Q: What does DFT-PBEsol give for S migration in bulk Rh (remark: the same calculation in r2SCAN missed its lab check)?
A: The activation energy including any defect formation is 2.50 eV.